perovskite-type RbNbO3 (space group Amm2)
functional: SevenNet-l3i5 (machine-learned potential)
energy of formation: -2.37 eV/atom

Au2PbSe4 (space group I41/a)
functional: PBEsol
remark: doubtful: it includes the strain energy of another functional's geometry
energy of formation: -0.18 eV/atom

Zn4CdS5 (space group R3m)
functional: r2SCAN
energy of formation: -0.92 eV/atom

Sn3GeO8 (space group Pmmm)
functional: r2SCAN+rVV10
remark: doubtful: it includes the strain energy of another functional's geometry
energy of formation: -1.92 eV/atom

Ga2InBN4 (space group P3m1)
functional: r2SCAN
energy of formation: -0.26 eV/atom

NdMg4Ca (space group R3m)
functional: SevenNet-l3i5 (machine-learned potential)
energy of formation: -0.11 eV/atom

RhP4 (space group Immm)
functional: LDA
remark: doubtful: it includes the strain energy of another functional's geometry
energy of formation: -0.02 eV/atom

RbKMg2F6 (space group P4/mmm)
functional: PBEsol
energy of formation: -3.31 eV/atom

In8P3As2Sb3 (space group P3m1)
functional: PET-MAD-S 1.6 (machine-learned potential)
energy of formation: -0.27 eV/atom

ThPd2H2 (space group P6/mmm)
functional: PET-OMat-S (machine-learned potential)
energy of formation: -0.53 eV/atom

ZnFe2LiAs2 (space group P4mm)
functional: PBEsol
energy of formation: -0.29 eV/atom

Fe3Mo3Ge2 (space group Pmmm)
functional: rSCAN
remark: doubtful: it includes the strain energy of another functional's geometry
energy of formation: 0.06 eV/atom